Computed values

HSE06 hybrid DFT gives tetragonal intermetallic Zr₄PdAu in P4/mmm, tetragonal a DOS within ~0.2 eV of E_F of 0.447 states/eV per atom, a G_H of 54.27 GPa, a Young's modulus E in the Hill approximation of 142.7 GPa, an elastic stiffness coefficient c11 of 216.7 GPa, an elastic stiffness coefficient c12 of 66.42 GPa and an elastic stiffness coefficient c13 of 109.6 GPa.